Calculated properties

| compound | symmetry | system | theory | computed energy gap [eV] |
|---|---|---|---|---|
| MgIn2GeO6 | P-6m2 | - | DFT-r2SCAN | 0.43 |
| ZrSi3C2Ge2 | Amm2 | - | DFT-PBEsol | 0.00 |
| RbP3C5 | Amm2 | cell parameters taken from RbB3C5 | DFT-PBEsol | 0.00 |
| Sc3Al2N5 | Immm | +1% biaxial strain in the (001) plane, other dimensions held | DFT-PBEsol | 0.48 |